Formula  Symmetry  Method  Remark  Highest optical phonon frequency at Γ [cm^-1]
monoclinic ordered Ba0.5Sr0.5Rh2Ge2  C2/m  PBEsol  without LO-TO splitting  263
tetragonal NiZnAl4  I422  MACE-MPA-0 (machine-learned potential)  without LO-TO splitting  318